DFT results

SnPb5S2Te4 [#6], substitutional Sb on the Pb site (site 3 of 5), substituted fraction x = 1/10 by hybrid DFT (HSE06) (remark: doubtful: it includes the strain energy of another functional's geometry) => substitution energy E_sub 1.6 eV
HfN [P63/mmc] by DFT (r2SCAN) => E_form -2.0 eV atom⁻¹; vs lab value: HfN (cubic, Fm-3m): formation enthalpy -88.24 kcal/mol, or -1.913 eV/atom
SnHgSe [#156], (11-20) surface, thickness t = 8.3 Å by DFT (PBEsol) => E_vac − E_VBM 4.6 eV
BiF2Cl [#63], (001) surface, thickness t = 3.6 Å by hybrid DFT (HSE06) => specific surface energy 0.2 J/m^2
Zn3NiRh2 [#164], substitutional Al on the Zn site (next to 1 Ni, 7 Rh and 6 Zn), substituted fraction x = 1/18 by hybrid DFT (HSE06) => density of states within about 0.4 eV of the Fermi energy 0.262 states/eV per atom
Sc5SiSe4, (100) film, about 9 Å thick ({310} on the underlying cubic axes), with S for the outermost Se by DFT (PBEsol) => density of states within about 0.2 eV of the Fermi energy 0.524 states/eV per atom
V5Ge [#65], (100) surface, thickness t = 4.1 Å by DFT (r2SCAN) => density of states within about 0.2 eV of the Fermi energy 1.148 states/eV per atom
InAg2Mg [#225], substitutional Au on the Ag site, substituted fraction x = 1/16 by r2SCAN+D3(BJ) (remark: doubtful) => density of states within about 0.4 eV of the Fermi energy 0.226 states/eV per atom